Cd4SSeTe2 (P3m1) by revTPSS (remark: doubtful: it includes the strain energy of another functional's geometry) → formation energy -0.43 eV per atom
MoB4 (P63/mmc) by SCAN → formation energy -0.22 eV per atom
Cd2Sn2P3Sb (C2) by DFT (PBEsol) → formation energy -0.05 eV per atom
Cu2CdGeSe2Te2 (Fmm2) by TM (remark: doubtful: it includes the strain energy of another functional's geometry) → formation energy -0.15 eV per atom